Calculated properties

According to ωB97M-V//r2SCAN+rVV10 with a CCSD(T) cluster correction, the etch step (*O)2Si(OH)2 + HF(g) + NH3(g) → (*O)2SiF(OH) + H2O(g) + NH3(g) (HF replacing OH, with NH3 as the proton's relay) on OH-terminated α-quartz SiO2(0001) (9.7 geminal silanols/nm²) (surface area of 1.44 nm² per cell) (remark: r2SCAN+rVV10 missed its lab check on barriers; a barrierless path may exist; a higher saddle may lie on the way; the saddle covers only a later part of the step; the saddle may be that of another motion) has an activation energy from the adsorbed state of 0.73 eV, a saddle-point energy relative to the separated reactants of -0.33 eV and an overall energy barrier, desorption included (largest energy rise from any state to any later state) of 0.96 eV.